Computed values

Calculations on the band of the symmetric N-H stretch of NH2 bonded to Si (one mode per cell) at the reacting site after the step NH3(g) → NH2* + H* (at two bonded surface atoms (bare Si and bare Si)) on H-terminated Si(110) (apart from the reaction site) (simulation cell of 1.3 nm²) with rev-vdW-DF2 (remark: the product may have lower forms) yield a mean length of the bonds involved in the stretch of 1.021 Å.
With rev-vdW-DF2, we obtain for the band of the Si-H stretch of SiH bonded to three C (the higher in wavenumber of 2 such; 2 modes per cell) at the reacting site after the step Si-H* + HfCl4 → Si-HfCl3* + HCl on H/4H-SiC(0001) (1 ML, Si on-top sites) (simulation cell of 1.0 nm²) (remark: the product may have lower forms) a mean length of the bonds involved in the stretch of 1.494 Å.
With rev-vdW-DF2, we obtain for the band of the antisymmetric Hf-O stretch of O bonded to three Hf (mixed with the skeletal bend at Hf bonded to Cl and six O; one mode per cell) at the reacting site before the step O-H* + O-HfCl3* → (O)2HfCl2* + HCl (earlier: HfCl4 binds at O-H and loses Cl as HCl) on OH-covered monoclinic HfO<sub>2</sub>(-111) (2.3 terminal OH nm⁻², 2.3 bridging OH nm⁻²) (simulation cell of 1.3 nm²) a mean length of the bonds involved in the stretch of 2.030 Å.
With r²SCAN+rVV10, we obtain for the band of the antisymmetric Si-O stretch of O bonded to two Si (one mode per cell) at the reacting site after the step O-H* + SiH2I2 → O-SiH2I* + HI on amorphous SiO<sub>2</sub> surface with 4.1 OH groups per nm² (simulation cell of 1.5 nm²) (remark: one small patch, and a learned potential made the glass; the product may have lower forms) a mean length of the bonds involved in the stretch of 1.617 Å and an interatomic force constant along the bond axis, from the Cartesian Hessian of 26.9 eV/Å².
Calculations on the band of the C-H stretch of CH3 bonded to N (the 3rd highest in wavenumber of 4 such; one mode per cell) at the reacting site after the step N-H* + Hf(NEtMe)4 → N-Hf(NEtMe)3* + HNEtMe on NH<sub>2</sub>/NH-terminated β-Si<sub>3</sub>N<sub>4</sub>(0001) (6.0 NH<sub>2</sub> nm⁻², 6.0 NH nm⁻²) (simulation cell of 1.5 nm²) with DFT (PBEsol) (remark: the product may have lower forms) yield a mean length of the bonds involved in the stretch of 1.110 Å.
Calculations on the band of the Mo-O stretch of O bonded to Mo (one mode per cell) at the reacting site after the step MoOCl4 → MoOCl3* + Cl* on bare aluminum (111) substrate (simulation cell of 1.1 nm²) with rev-vdW-DF2 (remark: the product may have lower forms) yield a mean length of the bonds involved in the stretch of 1.684 Å.
With DFT (PBEsol), we obtain for the band of the symmetric Ge-H stretch of GeH3 bonded to Ge (one mode per cell) at the reacting site before the step GeH3* → GeH* + H2(g) (at the two atoms of one dimer (Ge-GeH3 and Ge-H)) on Ge(001)-(2×1) slab with the remaining surface sites passivated by hydrogen (simulation cell of 2.6 nm²) a mean length of the bonds involved in the stretch of 1.537 Å.
With rev-vdW-DF2, we obtain for the band of the O-H stretch of OH bonded to two Al (one mode per cell) at the reacting site after the step O-H* + O-MoF5* → (O)2MoF4* + HF (earlier: MoF6 binds at O-H and loses F as HF) on hydroxylated α-Al2O3(0001), with 15.3 bridging OH per nm² (1.4 nm² cell) (remark: the product may have lower forms) a mean length of the bonds involved in the stretch of 0.971 Å.
With DFT (PBEsol), we obtain for the band of the symmetric N-H stretch of weakly hydrogen-bonded NH2 bonded to Al (6 modes per cell) on AlN(0001) with three NH<sub>2</sub> and one NH<sub>3</sub> per four surface Al atoms (one adsorbate on each) (simulation cell of 1.0 nm²) (remark: the slab has an unscreened polarization field) a mean length of the bonds involved in the stretch of 1.025 Å.
With r²SCAN+rVV10, we obtain for the band of the Ge-H stretch of GeH bonded to two Ge and Si (one mode per cell) at the reacting site after the step Si-H* + Hf(NMe2)4 → Si-Hf(NMe2)3* + HNMe2 on Si0.5Ge0.5(100)-(2×1), with one H on each dimer atom (1.2 nm² cell) (remark: one random arrangement of the alloy; the product may have lower forms) a mean length of the bonds involved in the stretch of 1.549 Å and an interatomic force constant along the bond axis, from the Cartesian Hessian of 14.3 eV/Å².
Calculations on the band of the C-H stretch of CH bonded to two C and Ru (the lower in wavenumber of 2 such; 2 modes per cell) at the reacting site after the step aniline → NHPh* + H* (aniline dissociates at a bond to H) on bare Ru(0001) (1.0 nm² cell) with rev-vdW-DF2 (remark: the product may have lower forms) yield a mean length of the bonds involved in the stretch of 1.101 Å.
With r²SCAN+rVV10, we obtain for the band of the antisymmetric Zn-F stretch of F bonded to three Zn (mixed with the skeletal bend at Zn bonded to four F and O; skeletal bend at Zn bonded to two F and two O; 12 modes per cell) on fluorinated wurtzite ZnO(10-10), with 11.9 F per nm² (simulation cell of 1.3 nm²) a mean length of the bonds involved in the stretch of 2.014 Å and an interatomic force constant along the bond axis, from the Cartesian Hessian of 4.1 eV/Å².